Computed values

HISS run on interstitial H near the interface of Si3N4 on Si(111), 5.8 Å into the Si from interface 1, bonded to 2 Si at charge +1, bonded to 1 Si at charge -1, Fermi level at the VBM of Si, against H2 molecules (remark: one site in one model; not checked against measurements) finished: formation energy (charge +1) = 0.52 eV, formation energy (charge 0) = 1.67 eV, formation energy (charge -1) = 2.77 eV
optB88-vdW//rev-vdW-DF2 run on SiH2CH3 on Si-terminated tetragonal MoSi2(112) with 16.9 preadsorbed Si atoms/nm², 1.24 nm² cell (remark: the same calculation in rev-vdW-DF2 missed its lab check on clean surfaces; the surface itself rearranges; the layer rearranges into a lower form than its reference) finished: formation energy (against CH4(g), SiH4(g) and H2(g)) = -0.74 eV, change in adsorption energy from the clean surface (positive if weaker) = -0.08 eV
RPBE//rev-vdW-DF2 run on CH3O adsorbed on Mo(110) with an O precoverage of 8.0 nm⁻², 1.12 nm² cell (remark: the same calculation in rev-vdW-DF2 missed its lab check on clean surfaces) finished: formation energy (against CH4(g), H2O(g) and H2(g)) = 0.41 eV, change in adsorption energy from the clean surface (positive if weaker) = 0.10 eV
optB88-vdW//rev-vdW-DF2 run on atomic H adsorbed on PtSi(011) (indexed with b < a < c, Si termination) pre-dosed to 3.8 CH2CHCH2 per nm², 1.58 nm² cell (remark: the same calculation in rev-vdW-DF2 missed its lab check on clean surfaces) finished: formation energy (against H2(g)) = -0.39 eV, change in adsorption energy from the clean surface (positive if weaker) = 0.24 eV
r2SCAN run on near-interface V_As at the cation-terminated In0.5Ga0.5As(001)/Al2O3 interface, 7.9 Å into the In0.5Ga0.5As from interface 1, the upper cation-terminated (001) face of In0.5Ga0.5As against Al2O3, at a site bonded to 2 Ga + 2 In, Fermi level at the VBM of In0.5Ga0.5As, against grey As (remark: one site in one model; the defect moves or rebonds away from this site; not converged with the cell's size; not checked against measurements) finished: formation energy (charge -3) = 4.98 eV
HISS run on near-interfacial O_i defect in the a-Al2O3/single-layer MoS2 heterostructure, 2.1 Å into the amorphous Al2O3 from interface 1, bonded to 1 Al + 1 O at charge +2, bonded to 2 Al + 1 H at charge -2, Fermi level at the VBM of monolayer MoS2, against O2 molecules (remark: one site in one model; its depth differs with its charge; not checked against measurements) finished: formation energy (charge +1) = 1.36 eV
r2SCAN run on O vacancy near the interface of orthorhombic HfO2(100) on amorphous Al2O3, 2.1 Å into the orthorhombic HfO2 from interface 2, at a site bonded to 3 Hf, Fermi level at the VBM of orthorhombic HfO2, against O2 molecules (remark: one site in one model; not checked against measurements) finished: formation energy (charge +2) = 0.56 eV, formation energy (charge +1) = 3.37 eV, formation energy (charge 0) = 6.58 eV, formation energy (charge -1) = 11.10 eV, formation energy (charge -2) = 15.43 eV
r2SCAN+rVV10//rev-vdW-DF2 run on SiH3SiH2SiH2 on C6H6-covered C54 TiSi2(111) (Si-terminated, initially 1.7 C6H6/nm²), 1.82 nm² cell (remark: the same calculation in rev-vdW-DF2 missed its lab check on clean surfaces; an adsorbed state may be short-lived) finished: formation energy (against SiH4(g) and H2(g)) = -0.93 eV
r2SCAN run on O vacancy near the a-Al2O3/ZnO(11-20) interface, 5.3 Å into the amorphous Al2O3 from interface 1, at a site bonded to 3 Al, Fermi level at the VBM of ZnO, against O2 molecules (remark: one site in one model; not checked against measurements) finished: formation energy (charge 0) = 6.45 eV
HSE06 run on Al vacancy near the interface of Al0.25Ga0.75N strained in-plane to the GaN(0001) lattice, 6.1 Å into the Al0.25Ga0.75N from interface 2, the N face, (000-1), of GaN against Al0.25Ga0.75N, at a site bonded to 4 N, Fermi level at the VBM of GaN, against fcc Al (remark: one site in one model; the defect moves or rebonds away from this site; a hybrid's energy for a metal is a doubtful reference; not checked against measurements) finished: formation energy (charge +4) = 7.26 eV, formation energy (charge +3) = 7.22 eV, formation energy (charge +2) = 8.09 eV
HSE06 run on near-interface oxygen interstitial in a-Al2O3/bixbyite-In2O3(001), 0.4 Å into the amorphous Al2O3 from interface 2, bonded to 2 Al + 1 In at charge +2, bonded to 4 Al at charge -2, Fermi level at the VBM of bixbyite In2O3, against O2 molecules (remark: one site in one model; its depth differs with its charge; not checked against measurements) finished: formation energy (charge -2) = 6.14 eV
RPBE//rev-vdW-DF2 run on Hf(N(CH3)2)(NH2)Cp adsorbed on Hf/N-terminated HfN(100) (remark: the same calculation in rev-vdW-DF2 missed its lab check) finished: formation energy (against Hf(s), CH4(g), NH3(g) and H2(g)) = 6.18 eV
HSE06 run on Si on Al's site near the interface of amorphous Al2O3 on amorphous InGaZn4O7, 0.8 Å into the amorphous Al2O3 from interface 1, at a site bonded to 4 O, Fermi level at the VBM of amorphous InGaZn4O7, against Si and fcc Al (remark: one site in one model; a hybrid's energy for a metal is a doubtful reference; not checked against measurements) finished: formation energy (charge +1) = -1.89 eV
RPBE//rev-vdW-DF2 run on Ir(CH2CH) adsorbed on the Ir (100) facet (remark: the same calculation in rev-vdW-DF2 missed its lab check) finished: formation energy (against Ir(s), CH4(g) and H2(g)) = 2.52 eV
RPBE//rev-vdW-DF2 run on Ni(CH3CH(CH3)NCHCHNC(CH3)CH3)* on Al-terminated Ni2Al3(10-11) (remark: the same calculation in rev-vdW-DF2 missed its lab check) finished: formation energy (against Ni(s), CH4(g), NH3(g) and H2(g)) = 8.40 eV
optB88-vdW//rev-vdW-DF2 run on CH3N(C)CHCHO adsorbed on the Co (0001) facet (remark: the same calculation in rev-vdW-DF2 missed its lab check) finished: formation energy (against CH4(g), NH3(g), H2O(g) and H2(g)) = 4.52 eV
RPBE//rev-vdW-DF2 run on atomic H adsorbed on Al/Co-terminated CoAl(110) precovered with 3.3 CH2CHCH2 per nm², 0.91 nm² cell (remark: the same calculation in rev-vdW-DF2 missed its lab check on clean surfaces) finished: formation energy (against H2(g)) = -0.71 eV, change in adsorption energy from the clean surface (positive if weaker) = -0.11 eV
DD-PBE0 run on oxygen interstitial (O_i) in amorphous Ga-Zn oxide with Ga:Zn = 2:1, at a site where it rests at charge 0 as a peroxide ion, with O bonded to Ga at 1.96 Å, Zn at 2.02 Å, and O bonded to Zn at 1.98 Å, Ga at 1.98 Å, Fermi level at the conduction band minimum, against ½O2 (remark: a learned potential made the glass; not checked against measurements, and a related check on crystals missed; one site in one model) finished: formation energy (charge 0) = 1.14 eV
HISS run on an O vacancy near the interface of SiO2 on Si(111), 2.4 Å into the amorphous SiO2 from interface 1, at a site bonded to 2 Si, Fermi level at the VBM of Si, against O2 molecules (remark: one site in one model; the carrier is trapped on other atoms nearby; its rebonding leaves an atom further out short of a bond; not checked against measurements) finished: formation energy (charge +1) = 6.15 eV
r2SCAN+rVV10//rev-vdW-DF2 run on CCHCHC adsorbed on the Rh(111) surface precovered with 4.0 × 10^14 CO/cm², 1.01 nm² cell (remark: the same calculation in rev-vdW-DF2 missed its lab check on clean surfaces; the slab's lower magnetic state isn't used) finished: formation energy (against CH4(g) and H2(g)) = 4.37 eV, change in adsorption energy from the clean surface (positive if weaker) = 0.04 eV
r2SCAN run on Ge on Si's site near the interface of SiO2 on Si0.75Ge0.25(001) strained to Si, 2.2 Å into the amorphous SiO2 from interface 1, at a site bonded to 4 O, Fermi level at the VBM of Si0.75Ge0.25, against Ge and Si (remark: one site in one model; not checked against measurements) finished: formation energy (charge 0) = 3.74 eV
r2SCAN run on oxygen vacancy near the interface of (0001)-oriented GaN with HfO2, 3.3 Å into the amorphous HfO2 from interface 1, the Ga face, (0001), of GaN against HfO2, at a site bonded to 4 Hf, Fermi level at the VBM of GaN, against O2 molecules (remark: one site in one model; not checked against measurements) finished: formation energy (charge +1) = 4.34 eV, formation energy (charge -1) = 9.97 eV
rev-vdW-DF2 run on SiIOCH(CH3)2 adsorbed on Si/Ti-terminated Ti5Si3(0001) (remark: this method missed its lab check; the program warned about an electronic state) finished: formation energy (against CH4(g), H2O(g), SiH4(g), HI(g) and H2(g)) = -2.01 eV
r2SCAN run on N on O's site in amorphous Ga-Zn oxide (Ga:Zn = 5:1), at an O site originally bonded to Ga at 1.84 Å, Ga at 1.86 Å, Ga at 2.01 Å, Fermi level at the conduction band minimum, against ½N2 and ½O2 (remark: a learned potential made the glass; not checked against measurements, and a related check on crystals missed; one site in one model; may include the glass's own relaxation; includes a lasting rearrangement of the glass) finished: formation energy (charge +1) = 6.33 eV
DD-PBE0 run on interstitial oxygen in amorphous indium gallium zinc oxide (In:Ga:Zn = 3:2:1), at a site where it rests at charge 0 as a peroxide ion, with O bonded to Ga at 1.89 Å, Ga at 2.06 Å, and O bonded to Ga at 2.08 Å, In at 2.15 Å, In at 2.34 Å, Fermi level at the conduction band minimum, against ½O2 (remark: a learned potential made the glass; not checked against measurements, and a related check on crystals missed; a single hole may be bound too weakly; one site in one model) finished: formation energy (charge -1) = 0.08 eV
RPBE//rev-vdW-DF2 run on CH3C(O)CHCHCHCH adsorbed on the Pt (111) facet (remark: the same calculation in rev-vdW-DF2 missed its lab check) finished: formation energy (against CH4(g), H2O(g) and H2(g)) = 7.77 eV
optB88-vdW//rev-vdW-DF2 run on cyclo[CCCH2CHCHCHCHCH2] adsorbed on Al/Cu-terminated θ-CuAl2(101) (remark: the same calculation in rev-vdW-DF2 missed its lab check) finished: formation energy (against CH4(g) and H2(g)) = 9.05 eV
r2SCAN run on near-interfacial C-site Si in the SiO2/4H-SiC(1-100) system, 0.7 Å into the 4H-SiC from interface 1, at a site bonded to 4 Si, Fermi level at the VBM of 4H-SiC, against Si and graphite (remark: one site in one model; includes a wider rearrangement of the stack; a charge may be bound only by the small cell; not checked against measurements) finished: formation energy (charge 0) = 3.60 eV
HISS run on substitutional Mg on an Al site near the amorphous Al2O3/amorphous InGa3Zn2O8 interface, 0.0 Å into the amorphous InGa3Zn2O8 from interface 1, at a site bonded to 5 O, Fermi level at the VBM of amorphous InGa3Zn2O8, against hcp Mg and fcc Al (remark: one site in one model; a hybrid's energy for a metal is a doubtful reference; not checked against measurements) finished: formation energy (charge +1) = 2.65 eV, formation energy (charge 0) = 4.40 eV, formation energy (charge -1) = 5.56 eV
HSE06 (relaxed in HSE06) run on fluorine substituting for oxygen in amorphous InGaZnO4 with a low density of 4.75 g/cm³, at an O site originally bonded to Ga at 1.88 Å, In at 2.10 Å, In at 2.22 Å, Zn at 2.47 Å, Fermi level at the conduction band minimum, against ½F2 and ½O2 (remark: a learned potential made the glass; not checked against measurements; one site in one model; may include the glass's own relaxation; includes a lasting rearrangement of the glass) finished: formation energy (charge -1) = -0.39 eV
RPBE//rev-vdW-DF2 run on atomic Rh adsorbed on Al/Rh-terminated RhAl(110) precovered with 4.0 Al(CH3) per nm², 1.01 nm² cell (remark: the same calculation in rev-vdW-DF2 missed its lab check on clean surfaces) finished: formation energy (against Rh(s)) = -0.62 eV, change in adsorption energy from the clean surface (positive if weaker) = -1.38 eV
optB88-vdW//rev-vdW-DF2 run on adsorbed Ni(CH2CHCH2)(CH2CHCH) on Al-terminated NiAl(100) (remark: the same calculation in rev-vdW-DF2 missed its lab check) finished: formation energy (against Ni(s), CH4(g) and H2(g)) = 3.27 eV